Calculated properties

| compound | system | method | Hirshfeld charge q(Ir) in the first product [e] | interatomic distance R(O-H) of the newly created bond in the second product [Å] | MBO of the newly formed O–H bond in product 2 | Hirshfeld charge of the oxygen atom in the second product [e] |
|---|---|---|---|---|---|---|
| gas-phase abstraction Ir(MeCp)(chd) + O → Ir(cyclo[CH2CHCHCHCHCH])(MeCp) + OH | chd: 1,3-cyclohexadiene | ωB97X-D3(BJ) | 0.15 | 0.98 | 0.99 | -0.17 |